Simulation summary

PET-MAD-S 1.6 (machine-learned potential) gives Zr$_{3}$Au$_{2}$In (P4/mmm) a Voigt–Reuss–Hill shear modulus of 31.99 GPa, a Young's modulus (Voigt–Reuss–Hill average) of 86.95 GPa, an elastic tensor component C$_{11}$ of 121.6 GPa, an elastic tensor component C$_{12}$ of 88.79 GPa, an elastic tensor component C$_{13}$ of 92.03 GPa and an elastic tensor component C$_{33}$ of 139.9 GPa.

DFT-HSE06 predicts that SrPtGa6 (P4/mmm) has a density of electronic states g(E) within roughly 0.2 eV on either side of the Fermi level of 0.236 states/eV per atom.

DFT-PBEsol predicts that In2Ga2As3Sb (Fmm2) has a volume per atom of 26.8 A^3/atom.

BLYP predicts that GaSiP (R3m) has an enthalpy of formation of -0.28 eV per atom.

DFT-r2SCAN gives Zr$_{3}$Ti$_{2}$VCu$_{2}$ (C2) (on the lattice of Zr3Ti2VPd2) a mean nearest-neighbour distance of 2.668 Å and an average nearest-neighbor distance at the 12-coordinate Cu site of 2.923 Å.

r2SCAN+rVV10 predicts that Hf$_{3}$PtSe$_{7}$Te (P3m1) has an enthalpy of formation of -1.26 eV per atom.

DFT-PBEsol predicts that CaCrF$_{6}$ (R-3) has a shear sound speed (polycrystalline) of 2.206 km/s and a Debye temperature derived from elastic moduli of 281.9 K.

PBEsol+DMFT gives WVSTe3 (P3m1) (on the lattice of WMoSTe3) a largest long-lived d-shell local moment in the paramagnetic state of 0.774 μB, a largest equal-time local magnetic moment of any d shell of 2.011 μB and a ratio of the quasiparticle effective mass to the band mass of 1.649.

MS2 predicts that tetragonal K2NaLaF6 (I4/m) ((001) in-plane biaxial strain of -1.5%) has a calculated bandgap energy of 6.65 eV.

DFT-r2SCAN gives YAlCO (R-3m) (-2.4% uniaxial strain along [11-20]) a unit cell dimension c of 31.18 Å, a ρ$_{calc}$ of 4.535 g/cm^3, a mean nearest-neighbour distance of 2.028 Å, a minimum first-shell distance around O of 1.821 Å, a largest O–ligand distance in the first coordination shell of 1.821 Å and a strain averaged over the two transverse directions of 0.544 %.

DFT-PBEsol gives Rh$_{2}$CoGe (I4/mmm) (on the lattice of Rh2CoSn) a total magnetic moment per atom of 0.58 μB/atom.

PBEsol+SOC gives Ti$_{2}$NiF$_{9}$ (P-3m1) a density of electronic states g(E) within roughly 0.4 eV on either side of the Fermi level of 0.699 states/eV per atom, a highest spin magnetic moment among all atomic sites of 1.444 μB and a largest magnitude of the atomic orbital moment μ$_{L}$ of 0.165 μB.

DFT-r2SCAN predicts that GeSiO$_{4}$ (I4$_{1}$md) (+1.5% biaxial strain in the (001) plane) (remark: without LO-TO splitting) has a maximum zone-center phonon frequency (no LO-TO splitting) of 886 cm⁻¹.

OFR2 gives Ta$_{16}$Cu$_{2}$Au$_{2}$AlGa$_{3}$ (I422) (at 4.5 GPa) a density of electronic states g(E) within roughly 0.4 eV on either side of the Fermi level of 0.652 states/eV per atom.

optB88-vdW predicts that RbGaBiH (P3m1) (remark: without LO-TO splitting) has a maximum zone-center phonon frequency (no LO-TO splitting) of 1450 cm⁻¹.

HISS gives MnRh2Pt6 (C2/m) (on the lattice of MnRh2Ni6) a calculated bandgap energy of 0.00 eV.